Calculated properties

DD-RSH-CAM gives W substituting for Al in rhombohedral LaAlO$_{3}$ [R$\bar{3}$c, No. 167] (remark: spin-orbit coupling matters here, and is left out; less sure for a partly filled d or f shell; r2SCAN misplaces the host's 4f levels; the host's gap may be too wide) a (+2/+3) charge transition level above the VBM of 3.54 eV, a (+2/+3) charge transition level below the CBM of 2.88 eV, a (+1/+2) charge transition level above the VBM of 4.05 eV, a (+1/+2) charge transition level below the CBM of 2.37 eV, a (0/+1) charge transition level above the VBM of 4.64 eV and a (0/+1) charge transition level below the CBM of 1.78 eV.
DD-r2SCAN gives S substituting for O complexed with an O monovacancy in monoclinic HfO$_{2}$ [P2$_{1}$/c, No. 14] (on the O site with 3 Hf neighbours at a mean 2.08 Å and the O site with 3 Hf neighbours at a mean 2.08 Å, net spin 1 μB at charge +3 and 0 μB at charge +2, in a metastable form at charge +2) (remark: it has rearranged away from the named sites; one charge is never the lowest (negative U)) a (+2/+3) charge transition level above the VBM of 1.54 eV and a (+2/+3) charge transition level below the CBM of 5.04 eV.
DFT-HSE06 predicts that In on Si's site next to interstitial Cr in diamond cubic Si [Fd-3m] (in its lowest form at each charge) has a (0/+1) charge transition level above the VBM of 0.35 eV, a pressure coefficient of the energy separation from the VBM up to the (+1/0) level of 2 meV/GPa and a pressure dependence of the (+1/0) level depth below E$_{C}$, d(E$_{C}$ − E$_{T}$)/dP of -20 meV/GPa.
DD-r2SCAN predicts that Ca substituting for Al complexed with Y substituting for Al in alpha-Al$_{2}$O$_{3}$ (in its lowest form at each charge) (remark: not checked against measurements) has a (-1/0) charge transition level above the VBM of 2.19 eV, a pressure coefficient of the energy separation from the VBM up to the (0/-1) level of 2 meV/GPa and a pressure dependence of the (0/-1) level depth below E$_{C}$, d(E$_{C}$ − E$_{T}$)/dP of 48 meV/GPa.
DD-r2SCAN gives Cu substituting for B in c-BN (net spin 2 μB at charge 0 and 1 μB at charge -1, in a metastable form at charge 0) a (-1/0) charge transition level above the VBM of 2.22 eV and a (-1/0) charge transition level below the CBM of 4.46 eV.
r2SCAN+rVV10 gives F_Se in free-standing monolayer 2H-WSe$_{2}$ under 2% biaxial tensile strain (remark: the carrier is lower when delocalised; such values missed their lab check) a (-1/0) charge transition level above the VBM of 1.82 eV, a (-1/0) charge transition level below the CBM of -0.36 eV and an ε(0/-1) − E$_{vac}$ of -3.62 eV.
r2SCAN with HSE06 band edges predicts that a Ta interstitial in wurtzite BeO (remark: a lower state may be missing; spin-orbit coupling matters here, and is left out; less sure for a partly filled d or f shell; an unsure finite-size correction; the host's gap may be too narrow; the guest may have taken a host atom's site) has a (+4/+5) charge transition level above the VBM of 2.34 eV, a (+4/+5) charge transition level below the CBM of 7.23 eV, a (+3/+4) charge transition level above the VBM of 2.90 eV and a (+3/+4) charge transition level below the CBM of 6.66 eV.
DD-PBE0 on r2SCAN geometries gives Sn_i in a-C:H with 36 at.% H (mean over cells' lowest sites) (remark: not checked against measurements; the glass is a bond-switching model; charge or spin leaves the guest in some cells) a (0/+1) charge transition level above the VBM of 0.63 eV.
DD-RSH-CAM gives Ir substituting for Zn in zinc blende ZnSe [F$\bar{4}$3m, No. 216] (remark: spin-orbit coupling matters here, and is left out; less sure for a partly filled d or f shell) a (+1/+2) charge transition level above the VBM of 0.33 eV, a (+1/+2) charge transition level below the CBM of 2.75 eV, a (0/+1) charge transition level above the VBM of 0.78 eV, a (0/+1) charge transition level below the CBM of 2.30 eV, a (-1/0) charge transition level above the VBM of 2.49 eV and a (-1/0) charge transition level below the CBM of 0.59 eV.
rev-vdW-DF2 predicts that Nb on W's site beside P on S's site in free-standing monolayer 2H-WS2 (remark: such values missed their lab check) has a (-1/0) charge transition level above the VBM of 0.57 eV, a (-1/0) charge transition level below the CBM of 1.30 eV, an ε(0/-1) − E$_{vac}$ of -5.36 eV, a (-2/-1) charge transition level above the VBM of 1.64 eV, a (-2/-1) charge transition level below the CBM of 0.22 eV and an ε(-1/-2) − E$_{vac}$ of -4.29 eV.
DD-r2SCAN gives Cr on Sn's site in rutile SnO2 [P42/mnm] (in its lowest form at each charge) (remark: not checked against measurements) a (-1/0) charge transition level above the VBM of 1.98 eV, a pressure coefficient of the energy separation from the VBM up to the (0/-1) level of 28 meV/GPa and a pressure dependence of the (0/-1) level depth below E$_{C}$, d(E$_{C}$ − E$_{T}$)/dP of 26 meV/GPa.
DFT-r2SCAN predicts that B on Al's site next to Hf on Al's site in wurtzite AlN [P63mc] (in its lowest form at each charge) (remark: not checked against measurements) has a (0/+1) charge transition level above the VBM of 4.07 eV, a pressure coefficient of the energy separation from the VBM up to the (+1/0) level of 5 meV/GPa and a pressure dependence of the (+1/0) level depth below E$_{C}$, d(E$_{C}$ − E$_{T}$)/dP of 37 meV/GPa.